clean Ir(111) surface, band of the bend of CH bonded to two C and Ir (mixed with the C-C stretch of CH bonded to two C and Ir; the 4th highest in wavenumber of 5 such; 4 modes per cell) at the reacting site before the step C5H5* + H* → CpH (earlier: CpH dissociates at a bond to H), 1.0 nm² cell
functional: r2SCAN+rVV10
portion of the band attributable to the stated motion: 73 %

diamond (C), Be_C-V_C pair, charge -2, spin 1, about C3v symmetry, nucleus: C with 4 C at 1.52 to 1.56 Å, 1.52 Å from the atom with the most spin, mean of 3 alike
functional: DD-PBE0 on HSE06 geometries
isotropic ¹³C hyperfine coupling constant: -8.04 MHz
¹³C anisotropic hyperfine parameter b (A∥ = a + 2b): 0.59 MHz
Voronoi spin population of the atom: -0.004 electrons

one hafnium atom adsorbed on the bare (0001) face of β-phase Si3N4
functional: HSE06//r2SCAN+rVV10
remark: the same calculation in r2SCAN+rVV10 missed its lab check on barriers; the adatom is metastable, as it's lower once it enters or rearranges the surface; it may sink or react before it hops; the surface is metastable, as it has a lower form
hopping diffusion barrier E_hop along the lowest-barrier direction: 2.676 eV

the gas-phase dissociation Ir(iPr-amd)(C2H4) → Ir(iPr-amd) + C2H4, iPr-amd: N,N'-diisopropylacetamidinato
functional: PBE0-D3(BJ)//ωB97X-D3(BJ)
remark: not checked against measurements
bond dissociation energy (BDE) at 0 K: 2.69 eV

bare TiC(100), ordered monolayer of the thiol C4H10S (R-SH → RS* + ½ H2, R = butyl)
functional: optB88-vdW on rev-vdW-DF2 geometries
remark: not checked against measurements; a small difference, which magnifies errors
ΔE per added molecule (3.57 → 4.29 molecules/nm², ΔE < 0 favorable): 0.1 eV
ΔE per added molecule (4.29 → 5.36 molecules/nm², ΔE < 0 favorable): -1.1 eV

hydrolysis of the Si–F bond in Si(SiH3)3–F (a cluster model of halogen-etched silicon) in aqueous solution, 2 further explicit waters, in pure water, associative path
functional: PBE0-D3(BJ)/SMD//B3LYP-D4
remark: this method missed its lab check; in ωB97M-V/SMD it lies below a neighboring minimum, so is no barrier from that side
Gibbs energy ΔG of transition state 2 (transfer of hydrogen) relative to the infinitely separated reactants at 25 °C: 69.8 kJ/mol

(-111) surface of β-ZrF4, ligand transfer F* + HCOOH → HCOO* + HF, which hands HCOO to a top Zr atom (originally bonded to 6 F), 1.80 nm² cell
functional: HSE06-D3(BJ)//r2SCAN+rVV10
remark: r2SCAN+rVV10 missed its lab check on barriers; the barrier may be largely the molecule's release from another site; the product has a lower form; the saddle may be that of another motion
overall activation barrier including product desorption (maximum energy increase from any state to a subsequent one): 1.71 eV

beta-Ga2O3 (C2/m), Be_Ga-F_O pair, charge +1, spin 1/2, on the Ga site with 4 O at a mean 1.84 Å and the O site with 3 Ga at a mean 1.91 Å, about C1 symmetry, nucleus: Ga with 4 O at 1.81 to 1.93 Å, 1.93 Å from the atom with the most spin
functional: PBEsol on HSE06 geometries
⁶⁹Ga quadrupole coupling constant: 25.3 MHz
Voronoi spin population of the atom: -0.004 electrons

Ge_3≡Ge• with added F near the interface of nitrided GeO2 on Ge(001), 0.9 Å into the Ge from interface 2
functional: HISS
remark: one site in one model; the site was built around H, so may be tight; a lower structure may be missing; not checked against measurements
binding energy of F relative to a free F atom (positive if bound), charge state 0 before and after binding: 4.41 eV
binding energy referenced to a single F atom in vacuum (p-type limit with E_F at the Ge VBM, positive for exothermic binding): 4.41 eV
F detachment energy to a free atom (electron chemical potential at Ge midgap, positive if bound): 4.26 eV
F detachment energy to a free atom (electron chemical potential at the Ge conduction band bottom, positive if bound): 3.79 eV

Al(CH3)3F* dissociation into Al(CH3)3* and F* on Al-terminated Al3Ta(110) with 8.6 preadsorbed C atoms per nm², 1.4 nm² cell
functional: harmonic transition-state theory on rev-vdW-DF2
remark: this method missed its lab check on clean surfaces' barriers; the surface itself rearranges; the layer rearranges into a lower form than its reference; the layer has a lower arrangement that the search missed; counts from the reactant's rearranged layer; may include a further rebuilding of the surface; further bonds break past the saddle
lg(k_fwd/s⁻¹) at 200 °C: 4.3
lg(k_fwd/s⁻¹) at 300 °C: 6.1
lg(k_fwd/s⁻¹) at 400 °C: 7.3

HfZrO4 (Pc), Y_Hf center, polar orthorhombic phase, Hf and Zr in alternate (001) planes, charge +1, spin 1, about C1 symmetry, nucleus: Y with 7 O at 2.15 to 2.40 Å, part of the defect, 4.63 Å from the atom with the most spin
functional: HSE06
remark: a lower, rearranged state exists; the defect's images may have set the spin's place; the isotropic part lacks core polarization
A_iso(⁸⁹Y): -1.25 MHz
A_dip(⁸⁹Y) (A∥ = A_iso + 2A_dip): -0.51 MHz

SiC (P63mc), interstitial Si at the core of the basal 90° Shockley partial dislocation with Si core atoms, 4H polytype, Burgers vector 1/3⟨1-100⟩, line along ⟨11-20⟩, glide plane (0001), core structure: glide set, with the single-period reconstruction, one defect per 12.3 Å of line
functional: r2SCAN
distance r from the core center, most stable site, charge state 0: 0.6 Å
percentage excess in Voronoi volume, in the pristine core, at its preferred site in charge state 0: 9.0 %